Simulation summary

* the reaction Mo((CH3)3CN)2(N(CH3)2)2(g) + 4 SiH3Cl(g) → MoSi2(s) + 2 CH3C(CH2)CH3(g) + 2 CH3NCH2(g) + 2 SiCl2(g) + 8 H2(g) + N2(g): rev-vdW-DF2 (remark: this method missed its lab check, putting depositions too far uphill) electronic reaction energy ΔE_r 4.78 eV, reaction Gibbs energy at 200 °C with all gaseous species at partial pressures of 1 bar -2.61 eV, reaction Gibbs energy at 300 °C with all gaseous species at partial pressures of 1 bar -3.93 eV, reaction Gibbs energy at 400 °C with all gaseous species at partial pressures of 1 bar -5.26 eV
* net reaction WO2Cl2(g) + 5SiH2Cl2(g) = WSi2(s) + SiCl2(g) + 2SiO(g) + 10HCl(g): optB88-vdW//rev-vdW-DF2 (remark: this method missed its lab check, putting depositions too far uphill) electronic reaction energy ΔE_r 10.65 eV, reaction Gibbs energy at 200 °C with all gaseous species at partial pressures of 1 bar 6.08 eV, reaction Gibbs energy at 300 °C with all gaseous species at partial pressures of 1 bar 5.18 eV, reaction Gibbs energy at 400 °C with all gaseous species at partial pressures of 1 bar 4.29 eV
* reaction 3/2 [RhCl(CO)2]2(g) + 11/6 Si3H8(g) → Rh3Si4(s) + 3/2 SiCl2(g) + 6 CO(g) + 22/3 H2(g): RPBE//rev-vdW-DF2 (remark: this method missed its lab check, putting depositions too far uphill) electronic reaction energy ΔE_r -0.32 eV, reaction Gibbs energy at 200 °C with all gaseous species at partial pressures of 1 bar -7.59 eV, reaction Gibbs energy at 300 °C with all gaseous species at partial pressures of 1 bar -8.95 eV, reaction Gibbs energy at 400 °C with all gaseous species at partial pressures of 1 bar -10.31 eV
* the reaction Ir(C2H4)2(acac)(g) + 35/4 O2(g) → Ir(s) + 7 CO2(g) + 2 CO(g) + 4 H2(g) + 7/2 H2O(g), acac: acetylacetonate: RPBE//rev-vdW-DF2 (remark: this method missed its lab check, putting depositions too far uphill) electronic reaction energy ΔE_r -33.42 eV, reaction Gibbs energy at 200 °C with all gaseous species at partial pressures of 1 bar -38.20 eV, reaction Gibbs energy at 300 °C with all gaseous species at partial pressures of 1 bar -39.06 eV, reaction Gibbs energy at 400 °C with all gaseous species at partial pressures of 1 bar -39.93 eV
* reaction HCOOH(g) → 3/4 CO2(g) + 1/4 CH4(g) + 1/2 H2O(g): r2SCAN+rVV10//rev-vdW-DF2 (remark: not checked against measurements) electronic reaction energy ΔE_r -0.51 eV, reaction Gibbs energy at 200 °C with all gaseous species at partial pressures of 1 bar -0.81 eV, reaction Gibbs energy at 300 °C with all gaseous species at partial pressures of 1 bar -0.87 eV, reaction Gibbs energy at 400 °C with all gaseous species at partial pressures of 1 bar -0.93 eV
* reaction MoH2(EtCp)2(g) + 14 O2(g) → Mo(s) + 14 CO2(g) + 10 H2(g): r2SCAN+rVV10//rev-vdW-DF2 (remark: this method missed its lab check, putting depositions too far uphill) electronic reaction energy ΔE_r -52.70 eV, reaction Gibbs energy at 200 °C with all gaseous species at partial pressures of 1 bar -58.92 eV, reaction Gibbs energy at 300 °C with all gaseous species at partial pressures of 1 bar -59.95 eV, reaction Gibbs energy at 400 °C with all gaseous species at partial pressures of 1 bar -61.00 eV
* the reaction 23 Mo(s) + Mo(CH2CHCH2)4(g) → 12 Mo2C(s) + 10 H2(g): optB88-vdW//rev-vdW-DF2 (remark: this method missed its lab check, putting depositions too far uphill) electronic reaction energy ΔE_r -7.06 eV, reaction Gibbs energy at 200 °C with all gaseous species at partial pressures of 1 bar -14.62 eV, reaction Gibbs energy at 300 °C with all gaseous species at partial pressures of 1 bar -15.69 eV, reaction Gibbs energy at 400 °C with all gaseous species at partial pressures of 1 bar -16.80 eV
* the reaction Ru(acac)3(g) + 3/4 AlH3(N(CH3)3)(g) → Ru(s) + 3/4 AlH3(g) + Hacac(g) + 19/4 C2H4(g) + 2 CO2(g) + 3/4 HCN(g), Hacac: acetylacetone (enol), acac: acetylacetonate: r2SCAN+rVV10//rev-vdW-DF2 (remark: this method missed its lab check, putting depositions too far uphill) electronic reaction energy ΔE_r 5.83 eV, reaction Gibbs energy at 200 °C with all gaseous species at partial pressures of 1 bar -0.46 eV, reaction Gibbs energy at 300 °C with all gaseous species at partial pressures of 1 bar -1.64 eV, reaction Gibbs energy at 400 °C with all gaseous species at partial pressures of 1 bar -2.80 eV
* reaction Rh(CH2CHCH2)(CO)2(g) + AlI3(g) + 1/2 H2(g) → RhAl(s) + CH3CHCH2(g) + 2 CO(g) + 3/2 I2(g): optB88-vdW//rev-vdW-DF2 (remark: this method missed its lab check, putting depositions too far uphill) electronic reaction energy ΔE_r 1.36 eV, reaction Gibbs energy at 200 °C with all gaseous species at partial pressures of 1 bar 0.11 eV, reaction Gibbs energy at 300 °C with all gaseous species at partial pressures of 1 bar -0.15 eV, reaction Gibbs energy at 400 °C with all gaseous species at partial pressures of 1 bar -0.40 eV
* reaction 2 Co(iPr-amd)2(g) + 9 Al(CH3)3(g) + 3/2 H2(g) → Co2Al9(s) + 10 CH3CHCH2(g) + 8 HCN(g) + 21 CH4(g), iPr-amd: N,N'-diisopropylacetamidinate: RPBE//rev-vdW-DF2 (remark: this method missed its lab check, putting depositions too far uphill) electronic reaction energy ΔE_r -3.26 eV, reaction Gibbs energy at 200 °C with all gaseous species at partial pressures of 1 bar -20.86 eV, reaction Gibbs energy at 300 °C with all gaseous species at partial pressures of 1 bar -24.27 eV, reaction Gibbs energy at 400 °C with all gaseous species at partial pressures of 1 bar -27.61 eV
* reaction NiCp2(g) + 3 SiH2Cl2(g) → NiSi(s) + 2 SiCl2(g) + 5 C2H2(g) + 2 H2(g) + 2 HCl(g): rev-vdW-DF2 (remark: this method missed its lab check, putting depositions too far uphill) electronic reaction energy ΔE_r 12.77 eV, reaction Gibbs energy at 200 °C with all gaseous species at partial pressures of 1 bar 7.09 eV, reaction Gibbs energy at 300 °C with all gaseous species at partial pressures of 1 bar 6.03 eV, reaction Gibbs energy at 400 °C with all gaseous species at partial pressures of 1 bar 4.97 eV
* reaction RuCp2(g) + [AlH(CH3)2]3(g) → RuAl(s) + 2 Al(CH3)3(g) + 2 CpH(g) + 1/2 H2(g): r2SCAN+rVV10//rev-vdW-DF2 (remark: this method missed its lab check, putting depositions too far uphill) electronic reaction energy ΔE_r 0.16 eV, reaction Gibbs energy at 200 °C with all gaseous species at partial pressures of 1 bar -1.80 eV, reaction Gibbs energy at 300 °C with all gaseous species at partial pressures of 1 bar -2.20 eV, reaction Gibbs energy at 400 °C with all gaseous species at partial pressures of 1 bar -2.59 eV